Computed values

According to r²SCAN+rVV10, TlYSnBr6 (space group P-31c) has a field gradient Vzz (Tl) of 1.50 ×10²¹ V/m², a field gradient's asymmetry (Tl) of 0.00, a field gradient Vzz (Y) of -0.119 ×10²¹ V/m², a field gradient's asymmetry (Y) of 0.00, a field gradient Vzz (Sn) of 0.80 ×10²¹ V/m² and a field gradient's asymmetry (Sn) of 0.00.
According to r²SCAN+U, Li$_6$CoFe(CO$_3$)$_2$(PO$_4$)$_2$ (space group Pm, monoclinic) has a field gradient Vzz (Co) of -9.03 ×10²¹ V/m², a field gradient's asymmetry (Co) of 0.70, a quadrupole coupling size (Co) of 91.7 MHz, a highest NQR line (Co) of 18.6 MHz, a field gradient Vzz (Fe) of 13.7 ×10²¹ V/m² and a field gradient's asymmetry (Fe) of 0.39.
At the r²SCAN level, Mn2Pt3Zn (space group P4/mmm) shows a field gradient Vzz (Mn) of -1.92 ×10²¹ V/m², a field gradient's asymmetry (Mn) of 0.00, a quadrupole coupling size (Mn) of 15.3 MHz, a highest NQR line (Mn) of 4.59 MHz, a field gradient Vzz (Zn) of -2.24 ×10²¹ V/m² and a field gradient's asymmetry (Zn) of 0.00.
At the r²SCAN+rVV10 level, (I$_2$)(AsF$_6$) (space group C2/m, monoclinic) shows a field gradient Vzz (As) of -1.79 ×10²¹ V/m², a field gradient's asymmetry (As) of 0.02, a quadrupole coupling size (As) of 13.5 MHz, a highest NQR line (As) of 6.74 MHz, a field gradient Vzz (I) of -121 ×10²¹ V/m² and a field gradient's asymmetry (I) of 0.77.
According to r²SCAN+rVV10, K2CeAcSe4 (space group P2/m) has a field gradient Vzz (Ac) of 11.0 ×10²¹ V/m² and a field gradient's asymmetry (Ac) of 0.36.
According to r²SCAN, Pd$_3$Au$_4$Zn (space group C2/m, monoclinic) has a field gradient Vzz (Zn) of 2.14 ×10²¹ V/m², a field gradient's asymmetry (Zn) of 0.62, a quadrupole coupling size (Zn) of 6.30 MHz and a highest NQR line (Zn) of 1.77 MHz.
According to r²SCAN+U, BaNi$_3$V$_2$O$_8$(OH)$_2$ (space group R-3m, rhombohedral) has a field gradient Vzz (H) of 3.20 ×10²¹ V/m², a field gradient's asymmetry (H) of 0.00, a quadrupole coupling size (H) of 0.221 MHz and a highest NQR line (H) of 0.166 MHz.
At the r²SCAN+U level, Ag$_2$NiNpO$_6$ (space group R-3, rhombohedral) shows a field gradient Vzz (O) of -3.17 ×10²¹ V/m², a field gradient's asymmetry (O) of 0.89, a quadrupole coupling size (O) of 1.96 MHz and a highest NQR line (O) of 0.528 MHz.
According to r²SCAN+rVV10, KTlCdCl$_4$ (space group P2$_1$/m, monoclinic) has a field gradient Vzz (Cd) of 4.12 ×10²¹ V/m² and a field gradient's asymmetry (Cd) of 0.63.
According to r²SCAN+U, MnSnF$_6$ (space group R-3, rhombohedral) has a field gradient Vzz (Mn) of -0.69 ×10²¹ V/m², a field gradient's asymmetry (Mn) of 0.02, a quadrupole coupling size (Mn) of 5.50 MHz, a highest NQR line (Mn) of 1.65 MHz, a field gradient Vzz (Sn) of -0.91 ×10²¹ V/m² and a field gradient's asymmetry (Sn) of 0.00.
According to r²SCAN, Fr3LiPb4 (space group Cmcm) has a field gradient Vzz (Li) of -0.145 ×10²¹ V/m², a field gradient's asymmetry (Li) of 0.01, a quadrupole coupling size (Li) of 0.140 MHz and a highest NQR line (Li) of 0.070 MHz.
According to r²SCAN, V$_6$Mo$_5$Si (space group Immm, orthorhombic) has a field gradient Vzz (Si) of 0.65 ×10²¹ V/m² and a field gradient's asymmetry (Si) of 0.58.
At the r²SCAN+rVV10 level, K$_{10}$Se$_4$S (space group I4/m, tetragonal) shows a field gradient Vzz (Se) of 0.28 ×10²¹ V/m², a field gradient's asymmetry (Se) of 0.96, a field gradient Vzz (S) of 0.009 ×10²¹ V/m², a field gradient's asymmetry (S) of 0.00, a quadrupole coupling size (S) of 0.015 MHz and a highest NQR line (S) of 0.008 MHz.
At the r²SCAN+rVV10 level, SrSe$_3$ (space group P-42$_1$m, tetragonal) shows a field gradient Vzz (Sr) of -1.17 ×10²¹ V/m², a field gradient's asymmetry (Sr) of 0.00, a quadrupole coupling size (Sr) of 8.60 MHz and a highest NQR line (Sr) of 1.43 MHz.
At the r²SCAN+rVV10 level, La5SnTe4 (space group I4/m) shows a field gradient Vzz (Sn) of 3.55 ×10²¹ V/m², a field gradient's asymmetry (Sn) of 0.00, a field gradient Vzz (Te) of 1.93 ×10²¹ V/m² and a field gradient's asymmetry (Te) of 0.11.
At the r²SCAN+rVV10 level, C$_4$H$_{24}$B$_2$MgN$_4$ (space group P2$_1$2$_1$2, orthorhombic) shows a field gradient Vzz (Mg) of -1.64 ×10²¹ V/m², a field gradient's asymmetry (Mg) of 0.63, a quadrupole coupling size (Mg) of 7.89 MHz and a highest NQR line (Mg) of 2.22 MHz.